We ran DFT (r2SCAN) on MgSc2Au [P4/mmm] and found that its N(E) within ~0.2 eV of EF is 0.731 states/eV per atom, its average Fermi velocity is 3.717 10⁵ m/s, its direction-averaged Drude plasma frequency is 4.241 eV, its ħω_p,ab is 4.628 eV, its free-carrier plasma energy in the c direction is 3.334 eV and its ⟨ρλ⟩ (orientational average) is 12.66 10⁻¹⁶ Ω m².
We ran DFT (PBEsol) on cubic Fr2NaGaCl6 [Fm-3m] and found that its bulk modulus K is 22 GPa.
When tetragonal Sr2Cu2SSeF2 [P4mm] is calculated with PBEsol0+SOC, the theoretical electronic band gap is 3.2 eV.
When GaAlAsSb [P3m1] is calculated with HISS, the theoretical smallest direct gap is 0.712 eV and the mh* (harmonic average over directions) is 0.196 m0.
When monoclinic Cs4H4S2TeSe [Cm] is calculated with DFT (r2SCAN), the highest Γ-point phonon frequency of the simulation cell is 2656 cm-1 and the ΔH_mix relative to Cs2H2SSe (Pm) and Cs2H2STe (Pm) is 1.442 meV atom⁻¹.
We ran DFT (r2SCAN) on monoclinic Sn2TeSe6 [C2/m] (remark: doubtful: it includes the strain energy of another functional's geometry) and found that its E_form is -0.3 eV per atom.
When InAlPAs [R3m] (+1% biaxial strain in the (0001) plane) is calculated with DFT (r2SCAN), the V/N is 25 Å³ per atom.
When In3Al4P4As3 [R3m] is calculated with DFT (PBEsol), the electron band mass is 0.36 m0.
When NaHS [I4/m] is calculated with SevenNet-0 (machine-learned potential), the V/N is 19 Å³ per atom.
We ran DFT-LDA on cubic Cr4PtGaS8 [F-43m] (remark: doubtful: it includes the strain energy of another functional's geometry) and found that its E_form is -0.6 eV per atom.
We ran SevenNet-0 (machine-learned potential) on YCd2BiO6 [R3] and found that its min. optical phonon freq. at Γ (imag. as negative) is 79.20 cm-1.
We ran r2SCAN50 on monoclinic MgCu2GeSeTe3 [Cm] (same cell size and shape as MgCu2SiSeTe3) and found that its theoretical smallest direct gap is 3.281 eV.
We ran hybrid DFT (HSE06) on orthorhombic Ca2IrCuN2 [Pmmm] (remark: without LO-TO splitting) and found that its highest Γ-point phonon frequency is 952 cm-1.
We ran r2SCAN+D3(BJ) on monoclinic InSb3STeSe4 [Cm] and found that its electron band mass is 0.30 m0.
We ran MS1 on trigonal SrAg2Se2 [P-3m1] and found that its V/N is 25 Å³ per atom.
We ran hybrid DFT (HSE06) on rhombohedral Pb4SnSTe4 [R-3m] (+1% (10-10) biaxial strain) and found that its min. optical phonon freq. at Γ (imag. as negative) is -35.80 cm-1.